{"compound": "Sm-type Gd", "method": "r2SCAN meta-GGA", "absorption cross section per unit volume of a small sphere in water from 400 to 700 nm [μm²/μm³]": 20, "absorption cross section per unit volume of a small sphere in water from 700 to 1350 nm [μm²/μm³]": 5.8}
{"compound": "HfRh5As", "space_group": "P4/mmm", "method": "r2SCAN meta-GGA", "absorption cross section per unit volume of a small sphere in water from 400 to 700 nm [μm²/μm³]": 11, "absorption cross section per unit volume of a small sphere in water from 700 to 1350 nm [μm²/μm³]": 5.2}
{"compound": "Hf6AuSn2", "space_group": "P-62m", "method": "r2SCAN meta-GGA", "absorption cross section per unit volume of a small sphere in water from 400 to 700 nm [μm²/μm³]": 16, "absorption cross section per unit volume of a small sphere in water from 700 to 1350 nm [μm²/μm³]": 4.7}
{"compound": "Sr2NiAg", "space_group": "Amm2", "method": "r2SCAN meta-GGA", "absorption cross section per unit volume of a small sphere in water from 400 to 700 nm [μm²/μm³]": 25, "absorption cross section per unit volume of a small sphere in water from 700 to 1350 nm [μm²/μm³]": 7.8}
{"compound": "Au3SbTe", "space_group": "R3m", "method": "r2SCAN+rVV10", "absorption cross section per unit volume of a small sphere in water from 400 to 700 nm [μm²/μm³]": 9.0, "absorption cross section per unit volume of a small sphere in water from 700 to 1350 nm [μm²/μm³]": 1.8}
{"compound": "ZrAu3Zn", "space_group": "C2/m", "method": "r2SCAN meta-GGA", "absorption cross section per unit volume of a small sphere in water from 400 to 700 nm [μm²/μm³]": 14, "absorption cross section per unit volume of a small sphere in water from 700 to 1350 nm [μm²/μm³]": 4.8}
{"compound": "Ti4SiN3", "space_group": "P63/mmc", "method": "r2SCAN meta-GGA", "absorption cross section per unit volume of a small sphere in water from 400 to 700 nm [μm²/μm³]": 23, "absorption cross section per unit volume of a small sphere in water from 700 to 1350 nm [μm²/μm³]": 4.0}
{"compound": "ScZr4", "space_group": "Imma", "method": "r2SCAN meta-GGA", "absorption cross section per unit volume of a small sphere in water from 400 to 700 nm [μm²/μm³]": 13, "absorption cross section per unit volume of a small sphere in water from 700 to 1350 nm [μm²/μm³]": 5.1}
{"compound": "Sr2In17", "space_group": "R-3m", "method": "r2SCAN meta-GGA", "absorption cross section per unit volume of a small sphere in water from 400 to 700 nm [μm²/μm³]": 9.0, "absorption cross section per unit volume of a small sphere in water from 700 to 1350 nm [μm²/μm³]": 1.8}
{"compound": "MgRhIrZn", "space_group": "F-43m", "method": "r2SCAN meta-GGA", "absorption cross section per unit volume of a small sphere in water from 400 to 700 nm [μm²/μm³]": 24, "absorption cross section per unit volume of a small sphere in water from 700 to 1350 nm [μm²/μm³]": 4.4}
{"compound": "Sr2RhGa3", "space_group": "P63/mmc", "method": "r2SCAN meta-GGA", "absorption cross section per unit volume of a small sphere in water from 400 to 700 nm [μm²/μm³]": 18, "absorption cross section per unit volume of a small sphere in water from 700 to 1350 nm [μm²/μm³]": 6.6}
{"compound": "Mg2Pt3Zn4", "space_group": "C2/m", "method": "r2SCAN meta-GGA", "absorption cross section per unit volume of a small sphere in water from 400 to 700 nm [μm²/μm³]": 20, "absorption cross section per unit volume of a small sphere in water from 700 to 1350 nm [μm²/μm³]": 5.6}